Simulation summary

Compound; Space group; Case; Theory; Remark; Substitution energy [eV]
trigonal MgYCuP2; P3m1; Ag substitutional on Mg, 1 in 9; DFT (PBEsol); doubtful; 1.3